Relaxed structures from a DFT study of SiH2SiH2 adsorbed on Sc/Si-terminated ScSi(010) (axes c < a < b)

They can include metastable forms and reference structures, such as a clean host or a free molecule. Learned potentials proposed many of the starting structures, and made any amorphous part.

A slab (H4Sc32Si34), relaxed in rev-vdW-DF2 with the first 32 atoms held:
70
Lattice="10.8048 0 0 -0.896 10.7675 0 0 0 25" pbc="T T F"
Sc 0.619 0.673 6
Sc 6.022 0.673 6
Sc 3.096 3.365 6
Sc 8.499 3.365 6
Sc 0.171 6.057 6
Sc 5.574 6.057 6
Sc 2.648 8.749 6
Sc 8.051 8.749 6
Si 3.321 0.673 6.562
Si 8.723 0.673 6.562
Si 0.395 3.365 6.562
Si 5.798 3.365 6.562
Si 2.873 6.057 6.562
Si 8.275 6.057 6.562
Si -0.053 8.749 6.562
Si 5.35 8.749 6.562
Si 4.559 2.019 8.182
Si 9.961 2.019 8.182
Si 1.634 4.711 8.182
Si 7.036 4.711 8.182
Si 4.111 7.403 8.182
Si 9.514 7.403 8.182
Si 1.186 10.095 8.182
Si 6.588 10.095 8.182
Sc 1.858 2.019 8.744
Sc 7.26 2.019 8.744
Sc 4.335 4.711 8.744
Sc 9.738 4.711 8.744
Sc 1.41 7.403 8.744
Sc 6.812 7.403 8.744
Sc 3.887 10.095 8.744
Sc 9.289 10.095 8.744
Sc 9.956 2.024 10.932
Sc 1.641 4.713 10.941
Sc 7.042 4.705 10.932
Sc 4.122 7.391 10.928
Sc 9.515 7.41 10.941
Sc 1.173 10.105 10.928
Sc 4.55 2.013 10.951
Sc 6.583 10.085 10.951
Si 1.856 2.03 11.513
Si 7.253 2.011 11.502
Si 4.339 4.703 11.509
Si 9.748 4.722 11.498
Si 1.408 7.4 11.473
Si 6.824 7.402 11.513
Si 3.89 10.097 11.495
Si 9.282 10.098 11.509
Si 2.64 8.739 13.014
Si 0.596 0.698 13.123
Si 5.6 6.035 13.123
Si 0.188 6.075 13.146
Si 6.007 0.657 13.162
Si 3.097 3.375 13.174
Si 8.5 3.367 13.156
Si 8.062 8.75 13.174
Sc 8.709 0.677 13.593
Sc 0.393 3.384 13.592
Sc 5.803 3.352 13.593
Sc 8.294 6.056 13.592
Sc 3.278 0.611 13.686
Sc 2.922 6.141 13.689
Sc 5.292 8.701 13.685
Sc 0.028 8.805 13.689
H 2.817 6.627 15.695
H 0.522 8.738 15.694
Si 3.581 8.002 15.868
Si 1.829 9.615 15.867
H 4.07 7.679 17.268
H 1.465 10.077 17.267

A slab (H4Sc32Si34), relaxed in rev-vdW-DF2 with the first 32 atoms held:
70
Lattice="10.8048 0 0 -0.896 10.7675 0 0 0 25" pbc="T T F"
Sc 0.619 0.673 6
Sc 6.022 0.673 6
Sc 3.096 3.365 6
Sc 8.499 3.365 6
Sc 0.171 6.057 6
Sc 5.574 6.057 6
Sc 2.648 8.749 6
Sc 8.051 8.749 6
Si 3.321 0.673 6.562
Si 8.723 0.673 6.562
Si 0.395 3.365 6.562
Si 5.798 3.365 6.562
Si 2.873 6.057 6.562
Si 8.275 6.057 6.562
Si -0.053 8.749 6.562
Si 5.35 8.749 6.562
Si 4.559 2.019 8.182
Si 9.961 2.019 8.182
Si 1.634 4.711 8.182
Si 7.036 4.711 8.182
Si 4.111 7.403 8.182
Si 9.514 7.403 8.182
Si 1.186 10.095 8.182
Si 6.588 10.095 8.182
Sc 1.858 2.019 8.744
Sc 7.26 2.019 8.744
Sc 4.335 4.711 8.744
Sc 9.738 4.711 8.744
Sc 1.41 7.403 8.744
Sc 6.812 7.403 8.744
Sc 3.887 10.095 8.744
Sc 9.289 10.095 8.744
Sc 4.555 1.991 10.935
Sc 9.96 2.034 10.938
Sc 1.613 4.704 10.935
Sc 4.11 7.391 10.946
Sc 9.521 7.41 10.933
Sc 1.202 10.091 10.939
Sc 6.599 10.108 10.927
Sc 7.022 4.713 10.958
Si 1.857 2.014 11.486
Si 7.259 2.019 11.508
Si 4.312 4.681 11.48
Si 9.719 4.719 11.513
Si 1.411 7.399 11.506
Si 6.837 7.441 11.473
Si 3.902 10.076 11.512
Si 9.299 10.104 11.478
Si 5.561 6.059 13.028
Si 0.625 0.675 13.149
Si 3.071 3.337 13.142
Si 8.085 8.784 13.114
Si 6.033 0.645 13.15
Si 8.487 3.379 13.164
Si 0.153 6.061 13.153
Si 2.668 8.737 13.163
Sc 3.322 0.671 13.585
Sc 8.737 0.676 13.581
Sc 5.763 3.346 13.628
Sc 0.392 3.362 13.58
Sc 2.86 6.018 13.623
Sc -0.046 8.76 13.582
Sc 8.235 6.11 13.692
Sc 5.412 8.704 13.689
Si 5.09 5.474 15.303
H 3.556 5.668 15.619
H 5.309 3.952 15.668
H 5.884 8.317 15.685
Si 6.746 6.997 15.895
H 6.826 7.176 17.398

A slab (H4Sc32Si34), relaxed in rev-vdW-DF2 with the first 32 atoms held:
70
Lattice="10.8048 0 0 -0.896 10.7675 0 0 0 25" pbc="T T F"
Sc 0.619 0.673 6
Sc 6.022 0.673 6
Sc 3.096 3.365 6
Sc 8.499 3.365 6
Sc 0.171 6.057 6
Sc 5.574 6.057 6
Sc 2.648 8.749 6
Sc 8.051 8.749 6
Si 3.321 0.673 6.562
Si 8.723 0.673 6.562
Si 0.395 3.365 6.562
Si 5.798 3.365 6.562
Si 2.873 6.057 6.562
Si 8.275 6.057 6.562
Si -0.053 8.749 6.562
Si 5.35 8.749 6.562
Si 4.559 2.019 8.182
Si 9.961 2.019 8.182
Si 1.634 4.711 8.182
Si 7.036 4.711 8.182
Si 4.111 7.403 8.182
Si 9.514 7.403 8.182
Si 1.186 10.095 8.182
Si 6.588 10.095 8.182
Sc 1.858 2.019 8.744
Sc 7.26 2.019 8.744
Sc 4.335 4.711 8.744
Sc 9.738 4.711 8.744
Sc 1.41 7.403 8.744
Sc 6.812 7.403 8.744
Sc 3.887 10.095 8.744
Sc 9.289 10.095 8.744
Sc 4.543 2.034 10.937
Sc 9.954 1.997 10.93
Sc 1.635 4.71 10.92
Sc 7.017 4.71 10.936
Sc 4.133 7.412 10.931
Sc 9.52 7.396 10.943
Sc 1.185 10.114 10.936
Sc 6.6 10.084 10.937
Si 1.842 2.032 11.524
Si 7.254 2.017 11.475
Si 4.321 4.726 11.524
Si 9.728 4.692 11.489
Si 1.428 7.415 11.49
Si 6.826 7.394 11.527
Si 3.89 10.102 11.475
Si 9.299 10.082 11.527
Si 0.183 6.046 13.019
Si 6.019 0.676 13.143
Si 8.466 3.333 13.116
Si 2.678 8.784 13.115
Si 0.614 0.684 13.175
Si 3.073 3.387 13.167
Si 5.563 6.061 13.175
Si 8.065 8.736 13.18
Sc 3.327 0.683 13.583
Sc 8.712 0.67 13.582
Sc 5.79 3.358 13.584
Sc 5.352 8.759 13.582
Sc 0.337 3.428 13.688
Sc 8.325 6.007 13.691
Sc 2.805 6.11 13.689
Sc 0.002 8.705 13.688
H 0.089 3.953 15.647
H 2.264 6.323 15.649
Si 10.058 5.295 15.809
Si 0.858 7.044 15.809
H 9.623 4.928 17.219
H 1.187 7.517 17.216

A slab (H4Sc32Si34), relaxed in rev-vdW-DF2 with the first 32 atoms held:
70
Lattice="10.8048 0 0 -0.896 10.7675 0 0 0 25" pbc="T T F"
Sc 0.619 0.673 6
Sc 6.022 0.673 6
Sc 3.096 3.365 6
Sc 8.499 3.365 6
Sc 0.171 6.057 6
Sc 5.574 6.057 6
Sc 2.648 8.749 6
Sc 8.051 8.749 6
Si 3.321 0.673 6.562
Si 8.723 0.673 6.562
Si 0.395 3.365 6.562
Si 5.798 3.365 6.562
Si 2.873 6.057 6.562
Si 8.275 6.057 6.562
Si -0.053 8.749 6.562
Si 5.35 8.749 6.562
Si 4.559 2.019 8.182
Si 9.961 2.019 8.182
Si 1.634 4.711 8.182
Si 7.036 4.711 8.182
Si 4.111 7.403 8.182
Si 9.514 7.403 8.182
Si 1.186 10.095 8.182
Si 6.588 10.095 8.182
Sc 1.858 2.019 8.744
Sc 7.26 2.019 8.744
Sc 4.335 4.711 8.744
Sc 9.738 4.711 8.744
Sc 1.41 7.403 8.744
Sc 6.812 7.403 8.744
Sc 3.887 10.095 8.744
Sc 9.289 10.095 8.744
Sc 4.565 2.019 10.945
Sc 9.959 2.022 10.934
Sc 1.644 4.725 10.938
Sc 7.041 4.707 10.936
Sc 4.116 7.397 10.933
Sc 9.512 7.392 10.943
Sc 6.575 10.082 10.935
Sc 1.186 10.092 10.955
Si 7.26 2.014 11.499
Si 1.879 2.058 11.472
Si 4.339 4.706 11.5
Si 9.744 4.712 11.504
Si 1.411 7.405 11.5
Si 6.818 7.398 11.497
Si 3.882 10.09 11.502
Si 9.256 10.067 11.473
Si 0.598 0.693 12.985
Si 6.019 0.667 13.149
Si 8.503 3.361 13.144
Si 2.67 8.727 13.124
Si 3.11 3.365 13.164
Si 0.178 6.068 13.154
Si 5.582 6.05 13.155
Si 8.053 8.734 13.161
Sc 8.719 0.656 13.614
Sc 0.41 3.361 13.629
Sc 5.805 3.363 13.586
Sc 2.883 6.054 13.585
Sc 8.277 6.052 13.588
Sc 5.354 8.739 13.584
Sc 3.309 0.653 13.668
Sc -0.034 8.777 13.674
Si 0.203 1.022 15.266
H 9.465 0.843 15.596
H 0.291 2.56 15.62
H 0.352 9.071 15.737
Si 1.08 10.453 15.951
H 1.147 10.35 17.455

A slab (H4Sc32Si34), relaxed in rev-vdW-DF2 with the first 32 atoms held:
70
Lattice="10.8048 0 0 -0.896 10.7675 0 0 0 25" pbc="T T F"
Sc 0.619 0.673 6
Sc 6.022 0.673 6
Sc 3.096 3.365 6
Sc 8.499 3.365 6
Sc 0.171 6.057 6
Sc 5.574 6.057 6
Sc 2.648 8.749 6
Sc 8.051 8.749 6
Si 3.321 0.673 6.562
Si 8.723 0.673 6.562
Si 0.395 3.365 6.562
Si 5.798 3.365 6.562
Si 2.873 6.057 6.562
Si 8.275 6.057 6.562
Si -0.053 8.749 6.562
Si 5.35 8.749 6.562
Si 4.559 2.019 8.182
Si 9.961 2.019 8.182
Si 1.634 4.711 8.182
Si 7.036 4.711 8.182
Si 4.111 7.403 8.182
Si 9.514 7.403 8.182
Si 1.186 10.095 8.182
Si 6.588 10.095 8.182
Sc 1.858 2.019 8.744
Sc 7.26 2.019 8.744
Sc 4.335 4.711 8.744
Sc 9.738 4.711 8.744
Sc 1.41 7.403 8.744
Sc 6.812 7.403 8.744
Sc 3.887 10.095 8.744
Sc 9.289 10.095 8.744
Sc 4.553 1.999 10.927
Sc 9.956 2.025 10.939
Sc 1.615 4.703 10.927
Sc 9.533 7.411 10.927
Sc 1.192 10.09 10.939
Sc 6.595 10.115 10.927
Sc 7.031 4.717 10.958
Sc 4.118 7.397 10.958
Si 1.854 2.014 11.483
Si 7.256 2.021 11.51
Si 4.316 4.69 11.48
Si 9.736 4.715 11.51
Si 1.412 7.399 11.51
Si 6.832 7.425 11.479
Si 3.892 10.094 11.51
Si 9.294 10.1 11.483
Si 3.08 3.346 13.128
Si 5.574 6.058 13.099
Si 8.068 8.768 13.127
Si 0.62 0.673 13.155
Si 6.022 0.674 13.155
Si 8.506 3.359 13.165
Si 0.172 6.057 13.155
Si 2.642 8.755 13.165
Sc 3.321 0.686 13.589
Sc 8.723 0.66 13.589
Sc 0.409 3.367 13.589
Sc 5.79 3.382 13.626
Sc 2.89 6.05 13.627
Sc 8.259 6.065 13.626
Sc -0.066 8.748 13.589
Sc 5.359 8.734 13.625
Si 4.81 5.229 15.327
Si 6.342 6.89 15.326
H 5.092 3.726 15.737
H 3.284 5.377 15.73
H 7.869 6.744 15.728
H 6.061 8.394 15.734
